First-principles data

crystal; space group; lab value; functional; remark; result
VRhGa2; P-3m1; -; r2SCAN meta-GGA; -; net moment 0.00 μB/atom
HgCdO2; P21/c; -; r2SCAN+rVV10; -; "density 9.97 g/cm³; energy above competing phases 67 meV/atom; cohesive energy 2.77 eV/atom"
Bi2SnTe5; Pm; -; r2SCAN+rVV10; -; "density 7.20 g/cm³; energy above competing phases 22 meV/atom; cohesive energy 2.86 eV/atom; states at Fermi level 0.01 per eV per atom"
SbBr2Cl9; P-1; -; r2SCAN+rVV10; -; net moment 0.00 μB/atom
Mg2CrBi; Cmcm; -; r2SCAN+rVV10; -; "largest atomic moment 3.20 μB; magnetisation 0.00 T; size of the spin polarisation at Fermi level 0.00 %"
ScZr3N5; P-1; -; r2SCAN+rVV10; -; volume 13.0 Å³/atom
Sc2CrS4; I41/amd; -; r2SCAN meta-GGA; -; volume 20.6 Å³/atom
AlTi2N3; R3m; -; r2SCAN meta-GGA; -; energy of formation -1.70 eV/atom
Ba4IrO7; C2; -; r2SCAN meta-GGA; -; bulk modulus 80 GPa
Ca4NiO5; P4/nmm; -; r2SCAN+U; -; "largest atomic moment 1.65 μB; magnetisation 0.00 T; lead of parallel spins over the best other order -61 meV per magnetic atom"
Sc4SnO; C2/c; -; r2SCAN meta-GGA; -; net moment 0.00 μB/atom
Ni2In2O5; P1; -; r2SCAN+U; -; energy of formation -1.57 eV/atom
Zn2Au2O3; C2/m; -; r2SCAN meta-GGA; -; energy of formation -0.90 eV/atom
SrSc3As3; P4/nmm; -; r2SCAN meta-GGA; -; energy of formation -1.35 eV/atom
Sr5Sn2Ge; I4/mcm; -; r2SCAN meta-GGA; -; "largest atomic moment 0.19 μB; magnetisation 0.04 T; size of the spin polarisation at Fermi level 78 %; lead of parallel spins over the best other order 13 meV per magnetic atom"
TiTaO3; P-62m; -; r2SCAN+U; -; volume 24.6 Å³/atom
In2Ti2VS6 (0001); P-31m; -; r2SCAN meta-GGA; -; surface energy 0.05 J/m2
V3MoO6; R3; -; r2SCAN+U; -; theoretical band gap 0.82 eV
WSi3; P42/mnm; -; r2SCAN meta-GGA; -; volume 17.4 Å³/atom
CoPd2ZrO6; P-1; -; r2SCAN+U; -; "density 6.68 g/cm³; energy above competing phases 48 meV/atom"
LaCu3AlTc3O12; R-3; -; HSE06 hybrid DFT; -; net moment 0.30 μB/atom
WSbO5; I-4m2; -; r2SCAN+rVV10; -; net moment 0.00 μB/atom
La2TbTiO6; Pmc21; -; PET-OMat, harmonic, on a structure that the potential relaxed and DFT didn't; -; "lowest optical phonon at Γ (negative if imaginary) by a learned potential 30 cm⁻¹; highest phonon at Γ without the LO shift by a learned potential 644 cm⁻¹; lowest phonon among the waves that double the cell (negative if imaginary) by a learned potential 15 cm⁻¹; most imaginary phonon (negative, or 0 if there is none) by a learned potential 0 cm⁻¹; top of the phonon spectrum by a learned potential 662 cm⁻¹; mean phonon frequency by a learned potential 267 cm⁻¹"
Fe3CoAl4 (3 1 2); I4/mmm; -; r2SCAN meta-GGA; -; surface energy 2.23 J/m2
LiFe2SbO6; Cmc21; -; r2SCAN+U; not an altermagnet; "spin polarisation of a current along its best direction 0.00 %; largest altermagnetic splitting 0.00 eV; mean altermagnetic splitting 0.000 eV"
RbFeO2; Pna21; -; the RPA on the spins' coupling (on r2SCAN+U's orbitals); -; "lead of parallel spins by the RPA -332 meV per magnetic atom; coupling across one anion by the RPA -82.9 meV"
RuV2O7; Pa-3; -; r2SCAN+rVV10; -; volume 15.5 Å³/atom
Co2IrO4; Pmn21; -; r2SCAN+U; -; energy of formation -1.14 eV/atom
Sc3Se3S; Cm; -; r2SCAN+rVV10; -; energy of formation -2.04 eV/atom
In5BiSe; P1; -; r2SCAN+rVV10; -; "density 7.13 g/cm³; energy above competing phases 43 meV/atom; cohesive energy 2.80 eV/atom; states at Fermi level 0.29 per eV per atom"
α-Al2O3; R-3c; shear modulus 150 GPa (α, long fibre, about 10 um diameter), Young's modulus 380 GPa (corundum, synthetic); r2SCAN meta-GGA; -; "shear modulus 165 GPa; Young's modulus 407 GPa"
Zn3TeSe2O4; P21/c; -; r2SCAN+rVV10; -; net moment 0.00 μB/atom